{"compound": "MeSO3H adsorbed on bare Mo(110)", "system": "undissociated, 0.89 molecules/nm²", "method": "rev-vdW-DF2", "remark": "at best metastable, as a reacted form is lower in r2SCAN+rVV10", "shortest bond from adsorbate O to surface Mo [Å]": 2.32}